Computed values

r²SCAN predicts that WNiP6 (space group C2/m) has a heat of formation of -0.13 eV per atom.
r²SCAN predicts that MgSc4N4 (space group I4/m) has a heat of formation of -1.79 eV per atom.
r2SCAN+rVV10 predicts that rhombohedral Rb15Ga(BF4)Br12Cl3 (space group R3m, No. 160) has a heat of formation of -2.15 eV per atom.
r²SCAN predicts that hexagonal Hf4GaPb2N2 (space group P63/mmc, No. 194) has a heat of formation of -0.96 eV per atom.
r²SCAN gives trigonal Sr2CaO3 (space group P-3m1, No. 164) a heat of formation of -3.04 eV per atom.
r²SCAN predicts that rhombohedral Zr16Cd5Ga5N8 (space group R3m, No. 160) has a heat of formation of -1.11 eV per atom.
r²SCAN predicts that orthorhombic PbGa2O4 (space group Ama2, No. 40) has a heat of formation of -1.85 eV per atom.
r²SCAN predicts that Sr15SnW8O40 (space group P1) has a heat of formation of -2.89 eV per atom.
r²SCAN gives tetragonal ScZrNi (space group P4/mbm, No. 127) a heat of formation of -0.26 eV per atom.
r²SCAN gives orthorhombic BaYCuTe3 (space group Cmcm, No. 63) a heat of formation of -1.48 eV per atom.
r²SCAN gives triclinic BiSc4Ti3NbO16 (space group P-1, No. 2) a heat of formation of -3.25 eV per atom.
r²SCAN gives orthorhombic RuO2 (space group Pbcn, No. 60) a heat of formation of -1.14 eV per atom. When RuO2 (tetragonal, P42/mnm) is measured, the formation enthalpy is -305 kJ/mol (298 K).
r²SCAN gives Rb2ScAl9C2Se12 (space group P-4m2) a heat of formation of -1.07 eV per atom.
r²SCAN gives orthorhombic Co4GeB (space group Pnma, No. 62) (spin-restricted) a heat of formation of 0.10 eV per atom.
r²SCAN gives CuAu3 (space group Pm-3m) a heat of formation of -0.02 eV per atom. Experimentally, CuAu3 (phase not stated) has a formation enthalpy of -16.1 kJ/mol (298 K).
r²SCAN gives hexagonal Li6Co7 (space group P6/m, No. 175) a heat of formation of 0.23 eV per atom.
r2SCAN+rVV10 predicts that cubic CdTe2 (space group Pa-3, No. 205) has a heat of formation of -0.31 eV per atom.
r²SCAN predicts that tetragonal InVO4 (space group I41/amd, No. 141) has a heat of formation of -2.22 eV per atom.
r2SCAN+rVV10 gives Cd6Zn(SH)S6Cl (space group Pm) a heat of formation of -0.79 eV per atom.
r2SCAN+rVV10 gives tetragonal SrIF (space group P4/nmm, No. 129) a heat of formation of -3.17 eV per atom.
r²SCAN predicts that tetragonal Re16Al16Si15As (space group P4mm, No. 99) has a heat of formation of -0.47 eV per atom.
r2SCAN+rVV10 gives triclinic Cs2C14Te3 (space group P1, No. 1) a heat of formation of -0.18 eV per atom.
r²SCAN gives tetragonal Ti2W7N10 (space group P4/mmm, No. 123) a heat of formation of -0.76 eV per atom.
HSE06 predicts that rhombohedral Mg5S6 (space group R-3m, No. 166) has a heat of formation of -1.40 eV per atom.
r2SCAN+rVV10 predicts that monoclinic MnIn15Te7Se16Br (space group Cm, No. 8) has a heat of formation of -0.60 eV per atom.
r²SCAN gives orthorhombic Lu2W2O9 (space group Cmc21, No. 36) a heat of formation of -2.93 eV per atom.
r2SCAN+rVV10 predicts that rhombohedral Nb2PdS4 (space group R-3m, No. 166) has a heat of formation of -1.05 eV per atom.
r²SCAN predicts that HgV2TeO8 (space group P21/c) has a heat of formation of -1.76 eV per atom.
r²SCAN predicts that monoclinic NiAuPb3 (space group P21/m, No. 11) has a heat of formation of 0.01 eV per atom.
r²SCAN predicts that tetragonal Ti2NbO3 (space group P4/mmm, No. 123) has a heat of formation of -2.54 eV per atom.
r²SCAN gives tetragonal Nb3Zn (space group P4/nmm, No. 129) a heat of formation of 0.03 eV per atom.
r²SCAN predicts that cubic TiCoIr6 (space group Fm-3m, No. 225) has a heat of formation of -0.34 eV per atom.